At the PBE level, monoclinic Ta₃Nb₄VC₈ in Cm shows a density of states within about 0.4 eV of the Fermi energy of 0.731 states/eV per atom. At the LDA level, the (100) surface of ZrLi in P4/nmm (6.0 Å film) shows an electron work function of 3.3 eV. According to r²SCAN, the point defect V_O (q = 0) (site 7 of 8) in monoclinic ordered Sn₀.₂₅Ge₀.₂₅Si₀.₅O₂ in Pm (48-atom supercell) has a calculated widest DOS gap near the Fermi level EF of 3.368 eV and a calculated ε(lowest unoccupied) − ε(highest occupied) of 3.368 eV. According to PBEsol, the point defect Li_Au in cubic CaAu₂Cd in Fm3̄m (substituted fraction x = 1/16) has a density of states within about 0.4 eV of the Fermi energy of 0.377 states/eV per atom. At the PBE level, the point defect V_O (q = 0) (next to 6 Mg) in trigonal Mg₂ZnO₃ in P3̄m1 (24-atom supercell) shows an average displacement of first-nearest-neighbor atoms away from the defect site of 0.016 Å and a maximum atomic displacement in the host lattice of 0.017 Å. At the HSE06@PBE level, a two-dimensional (2D) nanosheet of monoclinic ordered WS₀.₅SeTe₀.₅ in Cm (1-layer-thick film) (remark: doubtful) shows an ionisation energy of 4.9 eV. At the PBEsol level, baddeleyite-type TiO₂ shows a ΔEf of -3.1 eV per atom. When TiO2 (phase not stated) is measured, the formation enthalpy is -938.7 kJ/mol (298 K). At the PBE level, Cd substituting for Ga in GaFeO3 in R32 (1 in 8) (remark: not the ground state) shows a unit-cell parameter a of 5.095 Å, a lattice parameter c of 13.89 Å, an average distance from the dopant site to its 6 nearest neighbors of 2.274 Å and a relative change in volume per atom of 0.474 %.